{"formula": "gold", "xc": "r2SCAN, harmonic", "ratio of upper to lower edge energy of the lowest-energy phonon gap with the r2SCAN meta-GGA (taken as 1 if gapless)": 1}
{"formula": "rhombohedral hafnium zirconium nitride (HfZr2N4)", "sg": "No. 166", "xc": "r2SCAN", "density [g/cm^3]": 8.09, "E_compound − E_competing phases [meV/atom]": 67, "cohesive energy (E_coh) [eV atom⁻¹]": 7.03}
{"formula": "orthorhombic indium(II) sulfide", "xc": "r2SCAN", "calculated Kane energy at the minimum direct band gap [eV]": 2.46}
{"formula": "trigonal Ru-Os-Ga-Al compound Ru3OsGa4Al4", "sg": "No. 153", "xc": "r2SCAN", "modulus of elasticity in shear [GPa]": 113, "Young's modulus E [GPa]": 282}
{"formula": "TiNbRu2", "sg": "Fm-3m", "case": "spin-orbit: if heavy", "xc": "linear response in r2SCAN", "electron-phonon coupling strength from r²SCAN with any correction for spin-orbit interaction": 1.21}
{"formula": "monoclinic nickel(IV) oxide", "sg": "No. 10", "xc": "Meep, on r2SCAN with the gap of HSE06", "wire grid polarizer contrast ratio at 365 nm [dB]": 45.7, "WGP transmittance at 365 nm [%]": 59}
{"formula": "monoclinic Fe3Na6P4O16", "sg": "No. 14", "xc": "a learned potential, harmonic, on a structure that the potential relaxed and DFT didn't", "lowest Γ-point optical phonon frequency from a machine-learned potential (negative if imaginary) [cm⁻¹]": 46, "highest zone-centre mode wavenumber from an ML force field neglecting LO/TO splitting [cm⁻¹]": 1159, "minimum phonon frequency over cell-doubling q-points with a machine-learned interatomic potential (negative values denote imaginary frequencies) [cm⁻¹]": 22, "largest imaginary phonon frequency from a machine-learning potential (given as negative, 0 if none) [cm⁻¹]": 0, "MLIP maximum phonon frequency [cm⁻¹]": 1177, "average phonon frequency from a machine-learning interatomic potential [cm⁻¹]": 429}
{"formula": "tetragonal hafnium copper silicide (HfCu4Si2)", "sg": "No. 136", "case": "(201) slab", "xc": "r2SCAN", "vacuum work function [eV]": 4.60}
{"formula": "trigonal Ga3NaN3H", "sg": "No. 156", "case": "(0001) slab", "xc": "r2SCAN", "remark": "may be polar", "surface energy per unit area [J m-2]": 1.06}
{"formula": "tetragonal neptunium tungsten oxide (NpWO6)", "sg": "No. 75", "xc": "derived from Berry phases for the Born charges (r2SCAN+U)", "maximum principal value of the tungsten Born effective charge tensor [e]": 10.65}
{"formula": "trigonal germanium(IV) oxide", "sg": "No. 164", "xc": "r2SCAN+U", "total magnetic moment per atom [μ_B/atom]": 0.00}
{"formula": "beta-NaFeO2-type lithium selenoindate", "observed": "band gap 2.85 eV", "xc": "HSE06", "calculated E_gap [eV]": 2.66}
{"formula": "orthorhombic potassium cuprate(III)", "sg": "No. 71", "xc": "Boltzmann equation in r2SCAN+U", "wave-like tunneling fraction of the lattice thermal conductivity at 300 K from the Boltzmann transport equation with r2SCAN+U [%]": 4.33, "ratio of the largest to the smallest principal lattice thermal conductivity at 300 K in r2SCAN with a Hubbard U correction": 5.9, "lattice thermal conductivity along the least conductive direction at 300 K (r2SCAN+U) [W m-1 K-1]": 2.10, "mean phonon Γ/ω (r2SCAN+U, 300 K) [%]": 2.6, "orientation-averaged phonon thermal conductivity at T = 300 K from r²SCAN+U Boltzmann transport calculations [W m-1 K-1]": 5.93}
{"formula": "hexagonal titanium indium nitride (Ti2InN)", "sg": "No. 194", "xc": "r2SCAN", "r.m.s. velocity on the Fermi surface [10⁵ m/s]": 3.35, "ωp (E ∥ a) [eV]": 3.38, "Drude plasma frequency for E ∥ b [eV]": 3.38, "ωp,c [eV]": 3.22, "maximum-to-minimum plasma frequency ratio": 1.05}
{"formula": "monoclinic TiHfLa2O4N2", "sg": "No. 7", "case": "start: r²SCAN", "xc": "G0W0 from r2SCAN", "minimum direct gap from r²SCAN-based G₀W₀ [eV]": 3.67, "difference between the direct and fundamental band gaps (G0W0 from r2SCAN) [eV]": 0.08}
{"formula": "pyrochlore indium pyrosilicate", "case": "wavelength: 248, thickness: 2000, diameter: 80, bias: 5, gap: HSE06, bands: semilocal", "xc": "AMSET (on r2SCAN's bands)", "electron drift mobility in the photodiode [cm²/Vs]": 106.4, "photodiode hole mobility μh [cm²/Vs]": 4.3}
{"formula": "cubic PbSr3SeS3", "sg": "No. 221", "case": "carriers: electrons", "xc": "HSE06", "HSE06 minimum same-k energy spacing from the lowest conduction band to the next near the conduction band minimum (up to 5 eV) [eV]": 1.45}
{"formula": "TlCdO2", "sg": "P4/mmm", "xc": "r2SCAN, for the best-conducting or the mean polarisation", "interband onset energy (interband ε₂ = 1, best-conducting or average polarisation) [eV]": 1.43, "lowest plasmon energy for the most conductive or the average polarisation [eV]": 1.45}
{"formula": "monoclinic InCsSb2As2", "sg": "No. 5", "xc": "r2SCAN+rVV10", "density [g/cm^3]": 4.99, "cohesive energy (E_coh) [eV atom⁻¹]": 2.87}
{"formula": "ScMgAl2", "sg": "I4/mmm", "case": "(100) surface", "xc": "r2SCAN+rVV10", "vacuum work function [eV]": 3.83}
{"formula": "trigonal mercury telluride (HgTe4)", "sg": "No. 152", "case": "temperature: 300, bands: hse06, carriers: electrons, doping: 19", "xc": "AMSET without the carriers' screening of phonons (r2SCAN's bands fitted to HSE06's, with spin-orbit coupling)", "electron mobility at 300 K (AMSET) [cm²/Vs]": 46, "AMSET-calculated n-type mobility at 300 K along the axis with the second-highest mobility [cm²/Vs]": 59, "POP share of the total electron scattering rate at 300 K (pure crystal) [%]": 91, "intrinsic electron–polar-phonon scattering rate at 300 K [per ps]": 46.4, "electron mobility at n = 10¹⁹ cm⁻³ and 300 K (AMSET) [cm²/Vs]": 41, "electrical conductivity at an electron concentration of 10¹⁹ cm⁻³ and 300 K (AMSET) [S/cm]": 66}
{"formula": "rhombohedral iron cobalt silicide (FeCoSi2)", "sg": "No. 146", "case": "(01-12) slab", "xc": "r2SCAN", "surface energy per unit area [J m-2]": 2.17}
{"formula": "Li4H2Te3", "sg": "P-3m1", "xc": "r2SCAN+D4", "ΔHf [eV atom⁻¹]": -0.65}
{"formula": "γ-gallium monoselenide", "sg": "No. 160", "observed": "GaSe (phase not stated): formation enthalpy -146.4 kJ/mol, or -0.7587 eV/atom (298 K)", "xc": "r2SCAN+rVV10", "ΔHf [eV atom⁻¹]": -0.68}